DFT results

| formula | space group | system | functional | result |
|---|---|---|---|---|
| Sm4N2S3 | C2/m | - | r2SCAN+SOC | undoped thermopower at 900 K with ∇T along the direction of best electrical conduction -588 μV K⁻¹; Seebeck coeff. (intrinsic, 2nd most conductive direction, 900 K) 982 μV K⁻¹; Seebeck coefficient S of the undoped material at 900 K along the principal axis of lowest conductivity -633 μV K⁻¹ |
| hexagonal cadmium(II) telluride | - | valence-band holes | HSE06+SOC | thermoelectric power at 300 K and a carrier density of 1e+18 cm⁻³ 454 μV K⁻¹; thermoelectric power at 300 K and a carrier density of 1e+19 cm⁻³ 267 μV K⁻¹; thermoelectric power at 300 K and a carrier density of 1e+20 cm⁻³ 112 μV K⁻¹; thermoelectric power at 300 K and a carrier density of 1e+21 cm⁻³ 28 μV K⁻¹ |